Computed values

Task: estimate the r²SCAN result for NdPaO$_{4}$ (Fd$\bar{3}$m).
Answer: volumetric mass density 8.84 g/cm³ and formation energy with respect to competing phases 21 meV atom⁻¹

Q: What does r²SCAN+rVV10 give for Ag$_{11}$Cu$_{4}$Ta$_{4}$SbTe$_{20}$ (P$\bar{4}$)?
A: The enthalpy of formation is -0.2 eV atom⁻¹.

Q: What does r²SCAN give for InGaAl2Sb4 (I-4)?
A: The volumetric mass density is 4.92 g/cm³ and the cohesive energy per atom is 3.07 eV atom⁻¹.

Task: estimate the r²SCAN result for BaHf$_{4}$N$_{6}$ (Cmmm).
Answer: volume per atom 17 Å³ per atom

Task: estimate the r²SCAN result for PbHf$_{15}$O$_{32}$ (1$\bar{3}$1) (P1).
Answer: specific surface energy 1.4 J m⁻²

Task: estimate the r²SCAN result for Mg17Ga12 (I-43m).
Answer: volume per atom 19 Å³ per atom

Task: estimate the HSE result for Ac$_{2}$MgGeO$_{6}$ (R32).
Answer: theoretical band gap E$_{g}$ 3.9 eV

Task: estimate the r²SCAN result for HfW8Al (P4/m) (element: Al).
Answer: γ (most stable face and termination) 2.02 J m⁻², work function Φ for the most stable facet and termination 4.11 eV and top-view Al coverage of the most stable facet 68 %